DFT results

ordered In₀.₆Ga₀.₄As (space group Cm), (010) surface plane, 8.5 Å film
functional: PBE+D3(BJ)
conduction band minimum below the vacuum level: 3.89 eV

BiSbTe₃ (space group R3m), sheet, 1 layer
functional: PBE0@PBE
remark: doubtful
conduction band minimum below the vacuum level: 3.84 eV

GeCrTe3, Al substituting for Cr in a sheet, 25% Al
functional: HSEsol
conduction band minimum below the vacuum level: 4.23 eV

2H-copper scandium oxide (space group P6₃/mmc), (112̄0) surface plane, 6.4 Å film
functional: DFT-PBE
conduction band minimum below the vacuum level: 2.13 eV

CsCNS (space group Pnma), (100) surface, 11.9 Å film
functional: DFT-r2SCAN
conduction band minimum below the vacuum level: 0.90 eV

Cs₂NiO₂ (cesium nickel oxide) (space group I4/mmm), (110) surface plane, 9.2 Å film
functional: PBE+U
conduction band minimum below the vacuum level: 1.18 eV

vacancy-ordered double perovskite rubidium hexachlorotellurate (space group Fm3̄m), (111) surface plane, 6.1 Å film
functional: HSE06@PBE
conduction band minimum below the vacuum level: 3.11 eV

LaOBiSe₂, sheet
functional: DFT-PBE
conduction band minimum below the vacuum level: 4.40 eV

tetragonal hafnium oxide, (100) surface plane, 5.4 Å film
functional: DFT (LDA)
conduction band minimum below the vacuum level: 2.49 eV
experimental value: HfO2 (phase not stated): electron affinity = 2.7 eV

α-zinc diphosphide, (001) surface plane, 18.4 Å film
functional: DFT-PBEsol
conduction band minimum below the vacuum level: 3.64 eV

BiSbSeTe₂ (space group C2/m), sheet, 1 layer
functional: DFT-HSE06
conduction band minimum below the vacuum level: 4.27 eV

3R-tungsten disulfide, sheet, 1 layer
functional: DFT-HSE06
conduction band minimum below the vacuum level: 3.64 eV

B1 sodium hydride, (001) surface plane, 7.2 Å film
functional: rSCAN
conduction band minimum below the vacuum level: 0.84 eV

alpha-quartz SiO2 (space group P3221), (0001) surface, 7.4 Å film
functional: HSEsol
conduction band minimum below the vacuum level: 4.65 eV
experimental value: SiO2 (amorphous): electron affinity = 0.9 eV (298 K)

ordered Sn₀.₂₅Si₀.₇₅ (space group R3m), (112̄0) surface plane, 8.1 Å film, hydrogen-capped
functional: HSE06@PBE
conduction band minimum below the vacuum level: 3.25 eV

ordered PbSe₀.₅S₀.₅, sheet
functional: DFT (LDA)
conduction band minimum below the vacuum level: 3.50 eV